Computed values

Crystal & Space group & System & Method & Remark & Result \\
\hline
ScZr2C3 & I4/mmm & (001) surface, 20.8 Å film & GGA-PBE & - & surface formation energy 1.71 J m⁻² \\
CoPdNi & P3m1 & - & MACE-MPA-0 (machine-learned potential) & - & ΔHf 0.08 eV per atom \\
Al & Fm-3m & neutral N interstitial, 27-atom cell, from the pure elements & SevenNet-0 (machine-learned potential) & - & formation energy E_f -0.68 eV \\
AuCuSn2(10-10) surface & P-3m1 & 7.5 Å thin film & GGA-PBEsol & doubtful: it includes the strain energy of another functional's geometry & surface formation energy 0.92 J m⁻² \\
TlGaSSe & - & neutral Tl-on-Ga antisite in a sheet, 36 atoms per supercell & SCAN & doubtful & E_vac − E_VBM 5.68 eV \\
HfZr2TiO8 & Pm & neutral Zr monovacancy (site 1 of 2), 24-atom cell, chemical potentials of the pure elements & GGA-PBE & doubtful: it includes the strain energy of another functional's geometry & formation energy E_f 14.00 eV \\
Sn2SiC & R3m & - & r2SCAN meta-GGA & - & ΔHf 0.56 eV per atom \\
MnPtSb & - & (110) film, about 11 Å thick & GGA-PBE & - & density of electronic states g(E) within roughly 0.2 eV on either side of the Fermi level 0.404 states/eV per atom; spin polarisation near the Fermi level 44.23 %; max. atomic spin moment ms 3.877 μ_B \\
Nb2AsP(100) surface & Imm2 & 6.8 Å thin film & WC & doubtful: it includes the strain energy of another functional's geometry & surface formation energy 2.59 J m⁻² \\
BiTeI & P3m1 & freestanding sheet, 3 monolayers & PBEsol+D3(BJ) & doubtful & conduction band minimum below the vacuum level 4.96 eV \\
Co2Pd & P-3m1 & - & DFT-LDA & - & total magnetic moment per atom 1.25 μ_B/atom \\
AuCu3(11-20) surface & R-3m & 4.0 Å thin film & GGA-PBE & doubtful: it includes the strain energy of another functional's geometry & surface formation energy 1.53 J m⁻² \\
Sc3Al2N5 & Immm & - & GGA-PBEsol & doubtful & electron effective mass m* 0.34 m₀ \\
Mg3Cd3Te5Se & Cm & - & GGA-PBE & - & ΔHf -0.70 eV per atom \\
chalcopyrite CuTlSe2(110) surface & - & 4.1 Å thin film & HSE06 hybrid DFT & - & calculated band gap Eg 0.92 eV \\
CoTe2 & - & (010)-oriented film, roughly 9 Å in thickness, outermost Te sites occupied by S & GGA-PBEsol & - & mean distance to the closest neighbouring atom 2.365 angstrom; thickness d from the bottommost to the topmost atom 7.248 angstrom; distance from a substituted site to the nearest host atom in the film 2.172 angstrom \\